Simulation summary

1. *SiH₂F₂ → *SiHF₂ + *H on CoSi₂(111) (Si-terminated): RPBE//rev-vdW-DF2 (remark: not checked against measurements) ΔE of reaction with adsorbates at infinite separation -0.74 eV
2. TaN (P-6m2), WC-type structure, under a constant hydrostatic pressure of 8 GPa, in tension along [0001], other stresses relaxed, stress and strain counted from the hydrostatic state: r2SCAN strain enthalpy at 1% tensile strain 2.7 meV atom⁻¹, strain enthalpy at 2.5% tensile strain 16.7 meV atom⁻¹, strain enthalpy at 5% tensile strain 64.3 meV atom⁻¹, strain enthalpy at 7.5% tensile strain 139.3 meV atom⁻¹, strain enthalpy at 10% tensile strain 238.6 meV atom⁻¹, strain enthalpy at 12.5% tensile strain 359.3 meV atom⁻¹
3. H-terminated Si(110) (apart from the reaction site), band of the antisymmetric deformation of SiH3 bonded to Ge (2 modes per cell) at the reacting site after the step SiH4(g) → SiH3* + H* (at two bonded surface atoms (bare Ge and bare Ge)), supercell cross-section 1.3 nm²: PBEsol (remark: the product may have lower forms) intensity-weighted average harmonic wavenumber 883 cm^-1
4. chlorine interstitial defect in a-In-Zn-O, In/Zn = 5/1, averaged across sites, E_F at the CBM, relative to half the Cl₂ energy: r2SCAN (remark: a learned potential made the glass; not checked against measurements) formation energy in charge state -1 -0.50 eV